Formula, Space group, Theory, Remark, Result
Hg2Zn, P-3m1, HSE06, doubtful, average vF 12.81 10⁵ m/s
orthorhombic FHOZn, "Pnma, no. 62", GGA-PBEsol, -, ΔEf -1.65 eV atom⁻¹
rhombohedral Pt4Ru, "R-3m, no. 166", optB88-vdW, -, density of states within about 0.2 eV of the Fermi energy 1.470 states/eV per atom
cubic AgCl6Cs2Ir, "Fm-3m, no. 225", LDA, -, calculated band gap 0.40 eV